| Compound | Space group | System | Theory | Result |
|---|---|---|---|---|
| (100)-oriented tetragonal Hf2 Sc1 Si2 surface | P4/mbm, No. 127 | 3.5-Å-thick slab | HSE03+SOC | theoretical E$_{gap}$ 0.00 eV |
| (110)-oriented monoclinic Cd2 Rb2 S1 Se2 surface | C2/m, No. 12 | 4.1-Å-thick slab | r2SCAN meta-GGA | E$_{surf}$ 0.30 J/m² |
| (010)-oriented orthorhombic Al1 Cu6 Zn5 surface | Cmmm, No. 65 | 18.9-Å-thick slab | HSE06 hybrid DFT | theoretical E$_{gap}$ 0.00 eV |
| (101)-oriented tetragonal Al2 Nb1 Ta2 surface | P4/mbm, No. 127 | 12.4-Å-thick slab | r2SCAN meta-GGA | work function Φ 3.91 eV |
| trigonal Hf1 N6 Nb1 Ti4 | P3m1, No. 156 | neutral $\mathrm{V_{N}}$ center (site 5 of 6), 48-atom host supercell | r2SCAN meta-GGA | electronic DOS in a window of about ±0.4 eV centered on the Fermi energy 0.406 states/eV per atom |
| trigonal B1 Fe6 Ga2 | P31m, No. 157 | $\mathrm{Cd_{Ga}}$ center, 1 out of 6 | DFT (PBEsol) | electronic DOS in a window of about ±0.4 eV centered on the Fermi energy 0.744 states/eV per atom; spin polarization near the Fermi level -36.51 %; total magnetic moment per cell 38.85 Bohr magnetons; highest spin moment of any atom 2.381 Bohr magnetons |
| orthorhombic Nd1 Te3 | Cmcm, No. 63 | atomically thin sheet, 2-layer slab | HSE06+D3(BJ) | total magnetic moment per atom 0.75 μB/atom |
| Ca2AlF8 | C2/m | (100) surface, 8.8 Å film | PET-MAD-S 1.6 (machine-learned potential) | E$_{surf}$ 0.73 J/m² |
| (010)-oriented monoclinic Ge1 Si2 Sn3 surface | Cm, No. 8 | d$_{slab}$ = 4.2 Å, hydrogen termination | DFT-LDA | VBM depth below vacuum 4.94 eV |
| orthorhombic Ba1 Cl2 O8 | Fddd, No. 70 | neutral $\mathrm{V_{O}}$ center (2-fold site), 44-atom host supercell | r2SCAN meta-GGA | mean outward relaxation of the nearest neighbours around the defect 0.011 Å; maximum host-atom displacement Δr$_{max}$ 0.213 Å |
| hexagonal Bi2 Fe1 Sc3 Ti3 | P$\bar{6}$2m, No. 189 | - | DFT-LDA | electronic DOS in a window of about ±0.4 eV centered on the Fermi energy 1.150 states/eV per atom; highest spin moment of any atom 0.003 Bohr magnetons; spin polarization near the Fermi level 3.38 % |
| trigonal Hf2 Se6 Ti1 | P$\bar{3}$1m, No. 162 | atomically thin sheet, 2-layer slab | r2SCAN+rVV10 | electron affinity 5.30 eV |